Calculated properties

formula; system; method; remark; result
non-crystalline In-Ga oxide of metal composition In:Ga = 1:2; "Ga atom (bonded to 5 O; 2.49 Å from the defect) at interstitial H (charge +1; as a hydroxyl; nearest metals Ga at 2.5 Å, Ga at 2.6 Å, In at 2.7 Å, Ga at 2.7 Å and In at 2.9 Å)"; r²SCAN; "such values missed their lab check; a learned potential made the glass; includes a lasting rearrangement of the glass"; "gallium-71 quadrupolar coupling C_Q 18.6 MHz; quadrupole asymmetry parameter η 0.54"
non-crystalline In-Ga oxide of metal composition In:Ga = 1:1; "Ga atom (bonded to 5 O; to 4 O without the defect; 2.54 Å from the defect) at interstitial H (charge -1; as a hydroxyl; nearest metals Ga at 2.5 Å, In at 2.6 Å, Ga at 2.8 Å, In at 3.2 Å and In at 3.3 Å)"; LAK on r2SCAN geometries; "such values missed their lab check; a learned potential made the glass; metals trap two of the electrons, and in HSE06 such forms are almost never as stable as charge +1"; gallium-71 quadrupolar coupling C_Q -22.4 MHz
low-density amorphous InGaZnO4 (5.53 g/cm³); "Ga atom (bonded to 4 O; 2.48 Å from the defect) at an O vacancy (charge 0; the missing O was bonded to 1 In and 2 Ga; nearest metals Ga at 1.6 Å, In at 1.7 Å, Ga at 2.5 Å, Zn at 3.0 Å and Ga at 3.5 Å)"; r²SCAN; "such values missed their lab check; a learned potential made the glass"; "gallium-71 quadrupolar coupling C_Q 19.0 MHz; quadrupole asymmetry parameter η 0.59"
amorphous form of Ga2O3; Ga atom (bonded to 5 O at 1.88 to 1.98 Å), defect-free, melt-quenched sample 1; HSE06 on r2SCAN geometries; "such values missed their lab check; a learned potential made the glass; the sign means little, as η is near 1"; gallium-71 quadrupolar coupling C_Q -18.7 MHz